1. Im-3m Mo(110) on P63/mmc Lu(0001), fit 2: r2SCAN+rVV10 work of separation 3.82 J/m², shortest distance across 2.77 Å, contact potential 1.22 eV
2. Zr3Al3C5(0001)/LaInO3(110) junction: r2SCAN+rVV10 (remark: this method failed a lab check: work of separation) work of separation 2.60 J/m²
3. SrSe(100)/Zr3GeO8(001) junction: r2SCAN+rVV10 work of separation 0.614 J/m², shortest distance across 2.33 Å, interface dipole -0.650 eV
4. YF3(010)/Ca4P2O(001) junction: r2SCAN+rVV10 work of separation 0.474 J/m², shortest distance across 2.32 Å, interface dipole 0.385 eV
5. MgF2(100)/MgTe2O5(010) junction, fit 2: r2SCAN+rVV10 work of separation 0.497 J/m², shortest distance across 1.99 Å, interface dipole 1.19 eV
6. Ge(100)/BaSnO3(100) junction: r2SCAN+rVV10 work of separation 1.86 J/m², shortest distance across 1.95 Å, interface dipole 0.513 eV
7. NdTe(100)/SrSe(100) junction: r2SCAN+rVV10 (remark: this method failed a lab check: work of separation) work of separation 0.919 J/m²
8. CaF2(110)/ScAlN2(110) [wurtzite (10-10)] junction, fit 2: r2SCAN+rVV10 work of separation 1.31 J/m², shortest distance across 1.84 Å, interface dipole -1.51 eV
9. Pt(100)/TiSb2(101) junction, fit 3: r2SCAN+rVV10 work of separation 3.79 J/m², shortest distance across 2.49 Å, contact potential 1.51 eV
10. Ca2SnO4(010)/hexagonal MoS2(0001) junction: r2SCAN+rVV10 work of separation 0.601 J/m², shortest distance across 3.06 Å, interface dipole -0.913 eV
11. hexagonal Co(10-11)/MgF2(100) junction: r2SCAN+rVV10 (remark: this method failed a lab check: work of separation) work of separation 0.506 J/m²
12. NaBr(100)/ZnSe(100) junction, fit 2: r2SCAN+rVV10 work of separation 0.447 J/m², shortest distance across 2.93 Å, interface dipole -1.11 eV
13. BaNb4O6(001)/SrHfO3(010) junction: r2SCAN+rVV10 (remark: this method failed a lab check: work of separation) work of separation 2.81 J/m²
14. PbF2(111)/Cs2TeCl6(111) junction: r2SCAN+rVV10 work of separation 0.307 J/m², shortest distance across 2.81 Å, interface dipole 0.235 eV
15. CaF2(110)/GdGaO3(100) junction, fit 2: r2SCAN+rVV10 work of separation 1.30 J/m², shortest distance across 2.21 Å, interface dipole -0.706 eV
16. PdCoO2(01-12)/TiSi2(001) [Cmcm] junction: r2SCAN+rVV10 work of separation 2.65 J/m², shortest distance across 1.70 Å, contact potential 0.449 eV
17. hexagonal GaN(10-10)/hexagonal MoTe2(0001) junction: r2SCAN+rVV10 work of separation 0.489 J/m², shortest distance across 3.28 Å, interface dipole 0.257 eV
18. Fm-3m Ac(111) on R-3m B6O(0001): r2SCAN+rVV10 (remark: this method failed a lab check: work of separation) work of separation 3.09 J/m²
19. P-3m1 MgCl2(0001) on R3m InSe(0001): r2SCAN+rVV10 work of separation 0.178 J/m², shortest distance across 3.56 Å, interface dipole -0.0548 eV
20. CaAg(111)/CaO(100) junction: r2SCAN+rVV10 (remark: this method failed a lab check: work of separation) work of separation 0.573 J/m²
21. Cr(110) deposited on tetragonal zirconia-type ZrO2(001): r2SCAN+rVV10 (remark: this method failed a lab check: a work of adhesion's change between two substrates) work of separation 2.18 J/m², work of adhesion (at most twice the metal's surface energy) 2.18 J/m², contact angle 108 degrees
22. Au(100)/CaHBr(001) junction: r2SCAN+rVV10 (remark: this method failed a lab check: work of separation) work of separation 0.386 J/m²
23. Fm-3m Al(111) on P-3m1 La2O3(0001), fit 3: r2SCAN+rVV10 (remark: this method failed a lab check: work of separation) work of separation 0.984 J/m²
24. ZnSe(110)/PbTe(110) junction: r2SCAN+rVV10 work of separation 0.297 J/m², shortest distance across 2.71 Å, interface dipole 0.478 eV